Task: estimate the HISS result for a S-on-N substitution paired with a Ga monovacancy in α-gallium(III) nitride (net spin 1 μB at charge -1 and 0 μB at charge -2).
Answer: mass-weighted displacement ΔQ between charge states -1 and -2 1.68 amu^½ Å and maximum displacement of any atom between the q = -1 and q = -2 geometries 0.11 Å

Task: estimate the DFT-r2SCAN result for an Au substitutional paired with a Se substitutional in diamond cubic elemental silicon [Fd-3m] (net spin 1 μB at charge 0 and 0 μB at charge -1).
Answer: mass-weighted displacement ΔQ between charge states 0 and -1 2.14 amu^½ Å and maximum displacement of any atom between the q = 0 and q = -1 geometries 0.11 Å

Q: What does HISS give for an Os-on-Al substitution in wurtzite aluminium nitride (net spin 2 μB at charge -1 and 3 μB at charge -2)?
A: The mass-weighted displacement ΔQ between charge states -1 and -2 is 8.34 amu^½ Å and the maximum displacement of any atom between the q = -1 and q = -2 geometries is 0.55 Å.

Task: estimate the DFT-HSE06 result for a Hf-on-Si substitution paired with the F interstitial in quartz (silicon dioxide) [P3₂21] (net spin 0 μB at charge +1 and 1 μB at charge 0, in a metastable form at charge +1) (remark: the same atoms are lower as another defect).
Answer: mass-weighted displacement ΔQ between charge states +1 and 0 6.00 amu^½ Å and maximum displacement of any atom between the q = +1 and q = 0 geometries 0.89 Å

Q: What does DFT-HSE06 give for an O vacancy near the interface of HfO2/SiO2 on Si(001) (0.4 Å into the amorphous SiO2 from interface 3, the second interface of SiO2 with HfO2, at a site bonded to 2 Hf + 1 Si) (remark: one site in one model; one charge is only metastable; this method missed its lab check; includes rebonding)?
A: The mass-weighted displacement ΔQ between charge states +1 and 0 is 12.7 amu^½ Å.

Task: estimate the DFT-HSE06 result for interstitial B in c-boron nitride (net spin 0 μB at charge +3 and 1 μB at charge +2) (remark: one charge is never the lowest (negative U)).
Answer: mass-weighted displacement ΔQ between charge states +3 and +2 2.36 amu^½ Å and maximum displacement of any atom between the q = +3 and q = +2 geometries 0.65 Å

Q: What does DFT-r2SCAN give for a Zr-on-Mg substitution in MgO (magnesia) [Fm-3m] (net spin 0 μB at charge +2 and 1 μB at charge +1)?
A: The mass-weighted displacement ΔQ between charge states +2 and +1 is 1.09 amu^½ Å and the maximum displacement of any atom between the q = +2 and q = +1 geometries is 0.10 Å.

Task: estimate the DFT-HSE06 result for interstitial Mo in alpha-Al2O3 [R-3c] (net spin 2 μB at charge +2 and 1 μB at charge +1).
Answer: mass-weighted displacement ΔQ between charge states +2 and +1 0.97 amu^½ Å and maximum displacement of any atom between the q = +2 and q = +1 geometries 0.07 Å

Task: estimate the DD-r2SCAN result for a Fe-on-Hf substitution in ordered Hf₀.₅Zr₀.₅O₂ [Pc] (net spin 4 μB at charge +2 and 5 μB at charge +1, in a metastable form at charge +1) (remark: the same atoms are lower as another defect).
Answer: mass-weighted displacement ΔQ between charge states +2 and +1 2.86 amu^½ Å and maximum displacement of any atom between the q = +2 and q = +1 geometries 0.43 Å

Q: What does DFT-HSE06 give for interstitial O near the interface of amorphous HfO2 on amorphous In2O3 (1.1 Å into the amorphous In2O3 from interface 2, bonded to 2 In + 1 O at charge +2, bonded to 1 Hf + 3 In at charge -2) (remark: one site in one model; the glass itself may hold the carrier; includes a wider rearrangement of the stack; the defect moves or rebonds away from this site; not converged with the cell's size; this method missed its lab check; includes rebonding)?
A: The mass-weighted displacement ΔQ between charge states 0 and -2 is 16.9 amu^½ Å.

Task: estimate the DFT-r2SCAN result for Cl on C's site next to vanadium (V, which isn't a vacancy) on Si's site in 4H-SiC [P63mc] (on the quasi-cubic site of C and the quasi-cubic site of Si, net spin 3 μB at charge +1 and 2 μB at charge 0) (remark: the spin is unsure).
Answer: mass-weighted displacement ΔQ between charge states +1 and 0 0.97 amu^½ Å and maximum displacement of any atom between the q = +1 and q = 0 geometries 0.14 Å

Task: estimate the DFT-HSE06 result for a Fe-on-La substitution in A-lanthanum(III) oxide (net spin 4 μB at charge -1 and 3 μB at charge -2) (remark: it has rearranged away from the named sites).
Answer: mass-weighted displacement ΔQ between charge states -1 and -2 8.20 amu^½ Å and maximum displacement of any atom between the q = -1 and q = -2 geometries 0.93 Å